{"compound": "the gas-phase oxidative addition RhCp + NH3 → RhH(NH2)Cp", "method": "ωB97X-D3(BJ)", "Hirshfeld charge on the Rh in the first reactant [e]": 0.23, "N-H distance (reacting bond in the second reactant) [Å]": 1.01, "N-H Mayer bond order (reacting bond in the second reactant)": 1.00, "Hirshfeld charge on the N in the second reactant [e]": -0.33}
{"compound": "gas-phase oxidative addition RhCp(CO) + SiH4 → RhH(SiH3)Cp(CO)", "method": "ωB97X-D3(BJ)", "Hirshfeld charge on the Rh in the first reactant [e]": 0.22, "Si-H distance (reacting bond in the second reactant) [Å]": 1.48, "Si-H Mayer bond order (reacting bond in the second reactant)": 0.96, "Hirshfeld charge on the Si in the second reactant [e]": 0.29}